Task: estimate the r2SCAN result for the (110) Fe2CoPd3 surface (P4/mmm, tetragonal) (5.6 Å film).
Answer: surface energy 1.88 J/m²

Q: What does PET-MAD-S 1.6 (machine-learned potential) give for the (101) Ti3InAl2 surface (P4/mmm, tetragonal) (8.4 Å film)?
A: The surface energy is 1.92 J/m².